{"formula": "Cl2 I4 Rb2 Sn1", "sg": "#12", "xc": "PBEsol", "calculated energy band gap [eV]": 0.56}
{"formula": "Sc2SbBi", "sg": "P63/mmc", "case": "at 1.5 GPa", "xc": "r2SCAN", "cell parameter a [angstrom]": 4.177, "unit-cell edge length c [angstrom]": 13.74, "calculated density [g/cm^3]": 6.730, "⟨d_NN⟩ [angstrom]": 2.940, "average distance from the Sb site to its 6 nearest neighbors [angstrom]": 2.919}